DFT results

Task: estimate the ωB97M-V//ωB97X-D3(BJ) result for the gas-phase electron-impact dissociative ionization e + InCl(NH$_2$)$_2$ → In(NH$_2$)$_2$⁺ + Cl + 2e (remark: not checked against measurements).
Answer: thermochemical threshold energy at 0 K 10.72 eV

Task: estimate the DFT-PBEsol result for a Zn$_\text{Co}$ center in face-centered cubic Co.
Answer: local moment on the solute 0.0 μB and change in the total moment from the defect -2.5 μB

Q: What does r²SCAN+rVV10 give for an F atom (bonded to S, and to Al of the surface) of intact adsorbed SF6 on clean AlN(10-10) (coverage 1.08 per nm²) (remark: at best metastable, as a reacted form is lower)?
A: The bond length F-S is 1.65 Å, the bond length F-Al (to the surface) is 2.13 Å and the height above the adsorbate-free surface's top heavy atom is 1.8 Å.

Q: What does rev-vdW-DF2 with HSE06 band edges give for an Er$_\text{Zr}$ center in HfZrO$_4$ (Cmmm, #65) (with the pure elements as reservoirs) (remark: the guest's 4f shell is frozen; not checked against measurements)?
A: The formation energy with Fermi level in mid gap is 0.79 eV and the most stable charge with Fermi level in mid gap is -1 e.

Q: What does r²SCAN+rVV10 with HSE06 band edges give for a Ru$_\text{i}$ center in GaSb-I (remark: an unsure finite-size correction; a lower state may be missing; the guest may have taken a host atom's site)?
A: The zero phonon line (electron capture at charge +1) is 0.65 eV, the relaxation energy (electron capture at charge +1) is 0.16 eV and the emission width at 300 K (electron capture at charge +1) is 0.22 eV.

Q: What does r²SCAN (VASP) give for As substituting for Ga at the (110) antiphase boundary in GaP (F-43m, #216) (after sliding sideways from the ideal structure, charge 0) (remark: not checked against measurements; the reference site may not be converged)?
A: The segregation energy (on the site nearest the fault plane, negative if bound) is -0.568 eV.

Task: estimate the r²SCAN+rVV10 result for a C atom (in C5H8O2; bonded to H and 2 C, and to C of the surface) of reacted acetylacetone (enol) (turned into C6H11O2 (with CH3 from the slab, on Si)) on am-SiO$_2$ with a surface concentration of 4.1 Si-CH$_3$ moieties per nm² (coverage 0.69 per nm²) (remark: one small patch, and a learned potential made the glass; other products may be lower).
Answer: bond length C-H 1.09 Å, bond length C-C 1.52 Å, bond length C-C (to the surface) 1.50 Å and height above the adsorbate-free surface's top heavy atom 1.1 Å

Task: estimate the RPBE result for an ordinary carbon-carbon bond near the boundary between SiO$_2$ and the polar faces of the 4H polytype of SiC (model 4) (1.1 Å into the 4H-SiC from interface 1, the Si face, (0001), of 4H-SiC against SiO2, total charge 0, reaction: C-C + NH3 → C-NH2 + H-C) (remark: one path at one site in one model; not checked against measurements).
Answer: energy of the initial state relative to the neutral site alone and NH3 in the gas 1.42 eV, energy of the transition state relative to the neutral site alone and NH3 in the gas 4.57 eV and energy of the final state relative to the neutral site alone and NH3 in the gas 2.89 eV

Q: What does RPBE//r²SCAN+rVV10 give for the reaction RuCpEt(CO)2 → Ru(C5H5)Et(CO)* + CO* (RuCpEt(CO)2 = dicarbonyl(cyclopentadienyl)(ethyl)ruthenium) on clean Cu(111) surface (0.88 nm² cell) (remark: not checked against measurements)?
A: The reaction energy (from the separated reactants to the adsorbed products) is 1.58 eV.

Task: estimate the HSE06 on r²SCAN geometries result for a Ga atom (bonded to 4 O and 1 H; to 5 O without the defect; 1.82 Å from the defect) at an O vacancy holding two H (charge 0; as two H on metals; the missing O was bonded to 1 In and 2 Ga; nearest metals Ga at 2.0 Å, Ga at 2.0 Å, In at 2.4 Å, Zn at 2.9 Å and Zn at 3.0 Å) in amorphous form of InGaZnO$_4$ (remark: such values missed their lab check; a learned potential made the glass).
Answer: quadrupole coupling C_Q of ⁷¹Ga 16.7 MHz

Task: estimate the r²SCAN+rVV10 result for Sc-doped wurtzite AlN with Sc on 50% of cation sites, filling adjacent (0001) planes one after another (stress-free, Al24Sc24N48 cell, uniform polarization reversal through the layered hexagonal structure).
Answer: volume per cation site (at the transition state) 23.91 Å³, c/a ratio (at the transition state) 1.366 and calculated band gap (at the transition state) 3.17 eV

Q: What does transition-state theory on optB88-vdW//r²SCAN+rVV10 give for the reaction [C6H13S]* + Mo(CO)6 → [C6H13S]Mo(CO)5* + CO at a full inhibitor layer of hexanethiol (bound by HexSH → C6H13S* + ½ H2; 6.1 per nm²), less one molecule per cell, on clean W(110) surface (1.48 nm² cell, gas at 10 Pa) (remark: not checked against measurements; a lower path may exist; from a constrained structure, not a true saddle; the reference layer relaxed to a lower form; the top may be a constrained point on the way into the layer; with estimated vibrations)?
A: The log10 of the rate constant of the reaction from the adsorbed state in s⁻¹ (250 °C) is -20.7.

Task: estimate the DFT-HSE06 result for an O vacancy near the interface of HfO$_2$/SiO$_2$ on the Si(110) substrate (0.9 Å into the amorphous HfO2 from interface 2, the first interface of SiO2 with HfO2, at a site bonded to 3 Hf) (remark: one site in one model; this method missed its lab check).
Answer: isotropic Hf-177 hyperfine coupling of the atom with the most spin (charge state +1) 228.1 MHz

Task: estimate the rev-vdW-DF2//r²SCAN+rVV10 result for the reaction Ru(tmm)(CO)3 → Ru(tmm)(CO)2* + CO (Ru(tmm)(CO)3 = tricarbonyl(trimethylenemethane)ruthenium) at a full inhibitor layer of 3-hexyne (bound by hexyne + H* → C6H11*; 2.7 per nm²) on amorphous TiO$_2$ with 4.1 OH/nm² (1.46 nm² cell) (remark: not checked against measurements; one patch of a glass that a learned potential made).
Answer: reaction energy (from the separated reactants to the adsorbed products) 1.95 eV and reaction energy (from the separated reactants to the separated products) 2.16 eV

Task: estimate the LAK on r²SCAN geometries result for an H on metal at an O vacancy holding one H (charge +1) in amorphous InGaZnO_x (In/Ga/Zn molar ratio 4/1/1) (remark: such values missed their lab check, which had only other elements; a learned potential made the glass; some sites include a lasting rearrangement of the glass).
Answer: size of the quadrupole coupling C_Q of ²H (mean over 12 sites) 0.044 MHz, size of the quadrupole coupling C_Q of ²H (lowest of 12 sites) 0.016 MHz, size of the quadrupole coupling C_Q of ²H (highest of 12 sites) 0.080 MHz and scatter (1σ) of the size of the quadrupole coupling C_Q of ²H (over 12 sites) 0.020 MHz

Task: estimate the RPBE at r²SCAN's lattice result for Si on C's site in 4H-SiC (P63mc) (4H polytype, charge 0, C3v symmetry).
Answer: mean distance from Si to 4 Si neighbours (for the defect's Si) 2.151 Å

Task: estimate the DD-PBE0 on HSE06 geometries result for N$_\text{i}$–H$_\text{i}$ in monoclinic HfO$_2$ (P2$_1$/c, #14) (charge +1, spin 1/2, about C1 symmetry, nucleus: O with 1 N at 1.35 Å and 3 Hf at 2.17 to 2.33 Å, 1.35 Å from the atom with the most spin) (remark: this charge is never the stable one).
Answer: isotropic ¹⁷O hyperfine coupling a -19.1 MHz, axial ¹⁷O hyperfine coupling b (A∥ = a + 2b) -33.0 MHz, quadrupole coupling eQVzz/h of ¹⁷O -11.0 MHz and net spin on the atom (in its Voronoi cell) 0.172 electrons

Q: What does r²SCAN on r²SCAN+rVV10 geometries give for an O atom (bonded to 3 Mo of the surface) of reacted SOCl2 (split into S (on Mo), O (on Mo) and 2 × Cl (on Mo)) on clean Mo(110) surface (coverage 0.89 per nm²) (remark: other products may be lower)?
A: The Bader charge of O (ground state) is -1.10 e, the Bader charge of O (with the core hole, counting its charge) is -0.76 e and the adsorbate's gain of Bader electrons with the core hole (which overstates the charge transfer) is 0.68.

Task: estimate the rev-vdW-DF2 result for an ordered monolayer of the thiol C4H10S (R-SH → RS* + ½ H2, R = butyl) on bare Ta(110) surface (remark: not checked against measurements; a small difference, which magnifies errors).
Answer: reaction energy per added molecule (on going from 3.72 to 4.35 per nm², negative if favourable) -2.7 eV and reaction energy per added molecule (on going from 4.35 to 5.21 per nm², negative if favourable) -2.0 eV

Q: What does PBEsol ΔSCF on r²SCAN+rVV10 geometries give for a C atom (bonded to O and W; one of 5 alike) of intact adsorbed W(CO)6 on clean MgO(100) (coverage 0.71 per nm²) (remark: its lab check passed, but had no case like this)?
A: The core-level C 1s binding energy (from the vacuum level of the adsorbate-free surface, calibrated to one measured line) is 291.06 eV.

Q: What does r²SCAN+rVV10 give for thiophene adsorbed on β-Si3N4(0001) with 6.0 NH2 and 6.0 NH per nm² (coverage 0.67 per nm², intact) (remark: not checked against measurements)?
A: The adsorption energy (negative if bound) is -0.41 eV.

Task: estimate the DFT (LDA) result for LaScO$_3$ crystallized in a perovskite lattice ((110) film at 0% biaxial strain, space group P-1, pseudocubic axes a ≤ b, single domain at 0 K and fixed strain) (remark: not checked against measurements).
Answer: lowest principal static permittivity 28.3, middle principal static permittivity 30.5 and highest principal static permittivity 31.3

Task: estimate the RPBE-D3//r²SCAN+rVV10 result for Si(100)-(2×1) with one Cl on each dimer atom and adsorbed GeH$_4$ (coverage 0.85 per nm², intact) (remark: not checked against measurements).
Answer: adsorption energy (negative if bound) -0.15 eV

Q: What does RPBE//rev-vdW-DF2 give for the reaction Ta((CH3)3CN)(CH3NCH2)(N(CH3)2)2* → Ta((CH3)3CN)(N(CH3)2)2* + CH3NCH2* on N-terminated ε-TaN(10-11) (remark: this method puts whole depositions too far uphill)?
A: The reaction energy (each species adsorbed separately) is -1.80 eV.